## amorphous InGaZnO4 (cooled at 3 K/ps), Ga atom (bonded to 4 O; 2.98 Å from the defect) at interstitial H (charge +1; as a hydroxyl; nearest metals Zn at 2.4 Å, In at 2.7 Å, Zn at 2.9 Å, Ga at 3.0 Å and Zn at 3.0 Å)
r²SCAN results
remark: not checked against measurements; a learned potential made the glass; includes a lasting rearrangement of the glass; without the cell's charged background, about 0.2 eV higher per unit of positive charge; with the core hole its sign may differ
initial-state ΔBE(Ga 1s) vs. the Ga mean in the defect-free film: 0.55 eV
Ga 1s binding energy shift in the initial-state approximation, relative to the same atom without the defect: 0.36 eV